First-principles data

Calculations on Zr4CSb2As (P-3m1) with r²SCAN yield a density of states within about 0.2 eV of the Fermi energy of 0.482 states/eV per atom.